Simulation summary

CH<sub>3</sub>CH(CH<sub>3</sub>)NCHCNC(CH<sub>3</sub>)CH<sub>3</sub>/Ni(111) / rev-vdW-DF2 / nearest-neighbour N_ads–Ni_surf distance 1.91 Å / nearest-neighbour C_ads–Ni_surf distance 1.89 Å / max. C-C bond length (adsorbate) 1.53 Å / longest C-N bond length in the adsorbate 1.50 Å
SiH2N(C(CH3)(NCH(CH3)2))(CH(CH3)2) adsorbed on Ni-terminated δ-Ni2Si(100) (axes b < a < c) / rev-vdW-DF2 / nearest-neighbour N_ads–Ni_surf distance 2.02 Å / nearest-neighbour H_ads–Ni_surf distance 1.55 Å / nearest-neighbour Si_ads–Ni_surf distance 2.21 Å / nearest-neighbour distance from adsorbate Si to surface Si 2.77 Å / max. C-C bond length (adsorbate) 1.54 Å / longest C-N bond length in the adsorbate 1.48 Å
NH<sub>2</sub> on the bare NiAl(110) surface, undissociated, 1.08 molecules/nm² / r2SCAN+rVV10 / shortest interfacial N-Ni bond, adsorbate N to substrate Ni 2.02 Å / shortest interfacial N-Al bond, adsorbate N to substrate Al 1.91 Å / largest N-H bond length change upon adsorption -0.012 Å
N<sub>2</sub>* on NiSi(010) (Ni/Si termination, cell with b < a < c) / rev-vdW-DF2 / nearest-neighbour N_ads–Ni_surf distance 1.88 Å / N-N bond length of the adsorbed species 1.11 Å